(110) TaRh4Al5 surface (P4/mmm), 6.2 Å film by MACE-MPA-0 (machine-learned potential) -> surface energy 1.9 J/m²
(100) Cu2HfS3 surface (P21/m), 6.0 Å film by SOGGA (remark: doubtful: it includes the strain energy of another functional's geometry) -> surface energy 0.3 J/m²
(110) La4Ag3Cu surface (P4/mmm), 7.8 Å film by DFT-PBEsol -> density of states within about 0.2 eV of the Fermi level 1.199 states/eV per atom
L10 VIr (P4/mmm), Ni substituting for vanadium, 1 in 16 by DFT-r2SCAN -> substitution energy 0.5 eV